Calculated properties

HgMg2S2Te (P3m1), +1% uniaxial strain along [0001], other dimensions held; DFT-HSE06; calculated band gap 0.36 eV
Ba3CaGe2O8 (P-3m1); r²SCAN0; calculated band gap 7.18 eV
Co5PtCu (I4mm); DFT-PBEsol; density 11.58 g/cm³; mean distance to the nearest neighbour 2.454 Å; lattice constant a 2.573 Å; lattice constant c 23.97 Å; mean distance from the Pt site to its 12 nearest neighbours 2.606 Å
Y4PdAu2Zn (R-3m), -2% uniaxial strain along [11-20]; DFT-r2SCAN; lattice constant c 24.80 Å; density 8.534 g/cm³; mean distance to the nearest neighbour 3.019 Å; shortest distance from Pd to its first shell of neighbours 3.028 Å; longest distance from Pd to its first shell of neighbours 3.099 Å; mean transverse strain 0.717 %
MgPtPd2 (P4/mmm); DFT-HSE06; lowest optical phonon at the zone centre (negative if imaginary) 120.7 cm⁻¹
Cr5Ir (P4/mmm), external pressure of 2 GPa; PBEsol+SOC; largest orbital moment on one atom, in size 0.011 μB
Cd4SnSiO8 (P2/m), external pressure of 6 GPa; DFT-PBEsol; calculated band gap 0.82 eV
Sr2CuO2Cl2 (I4/mmm); DFT-PBEsol (remark: doubtful: it includes the strain energy of another functional's geometry); formation energy -2.16 eV/atom
GaSb3S3Te3 (Pm); r²SCAN+D3(BJ); formation energy -0.23 eV/atom
Pb2TaO4 (I4/mmm); DFT-HSE06 (remark: doubtful: it includes the strain energy of another functional's geometry); formation energy -1.74 eV/atom
C3H5AuFN (P2_1/m); PBEsol+D3; hole mass (harmonic mean over directions) 2.190 m_e
CsTiSe2 (C2/c); DFT-r2SCAN; net magnetic moment 0.25 μB/atom